DFT results

Formula; Space group; Theory; Remark; Hole mass (harmonic mean over directions) [m_e]
Sc3Al2Ga2N7; R3m, #160; r2SCAN; -; 0.694
Yb2FeH6; Fm-3m, #225; PBEsol; doubtful; 6.244